DFT results

Formula  Symmetry  System  Theory  Remark  Result
Al7BN8  Cm  Ta_B defect, alloy with ordered site occupancies  r2SCAN with HSE06 band edges  such peaks were too low in GaN  PL band maximum ħω_max for radiative capture of a VBM hole in charge state +1 2.31 eV
cubic Y2O3  Ia-3  C on Y's site, on the 24d site with 6 O neighbours at a mean 2.28 Å  r2SCAN with HSE06 band edges  a charge may not be stable; such peaks were too low in GaN; this method missed its lab check on levels  PL band maximum ħω_max for radiative capture of a VBM hole in charge state -2 3.68 eV
YAl3N4  Cm  W on Y's site, an ordered alloy  r2SCAN with HSE06 band edges  an unsure finite-size correction; such peaks were too low in GaN  emission peak energy for radiative electron capture in charge state +3 1.38 eV
ordered In0.125Al0.875N  Cm  Fe_In defect, alloy with ordered site occupancies  r2SCAN with HSE06 band edges  such peaks were too low in GaN; this method missed its lab check on levels  emission peak energy for radiative electron capture in charge state +1 3.06 eV